First-principles data

We ran PET-OMat-S (machine-learned potential) on HgZnSe2 (P-4m2) (Pm order with 67% unlike pairs) and found that its energy relative to the R3m ordering is -13.75 meV per atom. We ran MS1 on Cs2K2CdAsP (R-3m) (R-3m order with 100% unlike pairs) (remark: doubtful: it includes the strain energy of another functional's geometry) and found that its energy relative to the R3m ordering is -0.096 meV per atom. When Au2InSn (Pm) (Pm-type order, 100% pairs of dissimilar atoms) is calculated with PBEsol (remark: doubtful), the energy relative to the R3m ordering is 12.10 meV per atom. We ran HSE06 on K3TaSeTe3 (Cmc21) (Cm order with 39% unlike pairs) and found that its energy relative to the R3m ordering is 1.919 meV per atom. We ran HSE06 on Rb3TaSeTe3 (Cm) (Cm-type order, 47% pairs of dissimilar atoms) (remark: doubtful: the cells may differ in a second way, such as a distortion that only some of them made, so their differences needn't come from the stated change) and found that its energy relative to the R3m ordering is 3.289 meV per atom. We ran LDA on Rb3K2CuAsP (R-3m) (R-3m-type order, 100% pairs of dissimilar atoms) (remark: doubtful: it includes the strain energy of another functional's geometry) and found that its energy relative to the R3m ordering is 0.003 meV per atom. We ran r2SCAN+D3(BJ) on Mo3WSe8 (Cm) and found that its energy relative to the R3m ordering is 0.000 meV per atom. We ran r2SCAN on Pb3MgSnSe5 (R-3m) (R-3m-type order, 0% pairs of dissimilar atoms) and found that its energy relative to the R3m ordering is -3.533 meV per atom. We ran HSE06 on BaSr3O3 (Ima2) and found that its energy relative to the R3m ordering is 3.092 meV per atom. We ran MS2 on Pb7Se3Te4 (R-3m) (R-3m order with 14% unlike pairs) (remark: doubtful: it includes the strain energy of another functional's geometry) and found that its energy relative to the R3m ordering is 0.213 meV per atom. When ordered Hg0.5Cd0.5S0.5Te0.25Se0.25 (P1) is calculated with HSE06 (remark: doubtful: it includes the strain energy of another functional's geometry), the energy relative to the R3m ordering is -8.926 meV per atom. We ran GFN1-xTB (tight binding) on Bi3InSe6 (R-3m) (R-3m-type order, 17% pairs of dissimilar atoms) and found that its energy relative to the R3m ordering is 0.927 meV per atom. We ran r2SCAN on In2AsSb (P-4m2) and found that its energy relative to the R3m ordering is -4.109 meV per atom. When RaSrSTe (Cm) is calculated with HSE06, the energy relative to the R3m ordering is 17.97 meV per atom. When Cs5AuAsP (R-3m) (R-3m-type order, 0% pairs of dissimilar atoms) is calculated with LDA (remark: doubtful: it includes the strain energy of another functional's geometry), the energy relative to the R3m ordering is 1.230 meV per atom. When Rb4BeAsP (Cm) is calculated with r2SCAN+D3(BJ)-ATM (remark: doubtful: it includes the strain energy of another functional's geometry), the energy relative to the R3m ordering is -0.510 meV per atom. We ran r2SCAN on SrLaAsSe (P2_1/m) and found that its energy relative to the R3m ordering is 0.522 meV per atom. When ordered Ba0.5Ca0.5Se0.5Te0.5 (P2_1/m) (Pm-type order, 50% pairs of dissimilar atoms) is calculated with HSE06, the energy relative to the R3m ordering is -1.507 meV per atom. When AISe (AgInSe2) (R3m) (Pm-type order, 50% pairs of dissimilar atoms) is calculated with HSE06 (remark: doubtful: it includes the strain energy of another functional's geometry), the energy relative to the R3m ordering is -0.066 meV per atom. We ran r2SCAN0 on KNa2Au3AsP (P1) (remark: doubtful: it includes the strain energy of another functional's geometry) and found that its energy relative to the R3m ordering is 0.850 meV per atom. We ran HSE06 on Rb3NbSe3Te (Cm) (Cm-type order, 53% pairs of dissimilar atoms) and found that its energy relative to the R3m ordering is -0.001 meV per atom. We ran PET-MAD-S 1.6 (machine-learned potential) on TaRuCu3Pt (Cm) (Cm order with 33% unlike pairs) and found that its energy relative to the R3m ordering is 47.29 meV per atom. When ordered Mg0.75Hg0.25Te0.25Se0.75 (Ima2) is calculated with HSE06, the energy relative to the R3m ordering is 2.909 meV per atom. When BeZn3TeS3 (R3m) (Cm-type order, 50% pairs of dissimilar atoms) is calculated with HSE06 (remark: doubtful: it includes the strain energy of another functional's geometry), the energy relative to the R3m ordering is 0.409 meV per atom. We ran PBEsol on Ga3AlN3P (Ima2) and found that its energy relative to the R3m ordering is 17.43 meV per atom. We ran LDA on Ag3NbSeTe3 (Ima2) (remark: doubtful: it includes the strain energy of another functional's geometry) and found that its energy relative to the R3m ordering is 2.372 meV per atom. We ran HSE12s on Ti2Ta2Ru2Co3Ni3 (P1) (remark: doubtful: it includes the strain energy of another functional's geometry) and found that its energy relative to the R3m ordering is 4.431 meV per atom.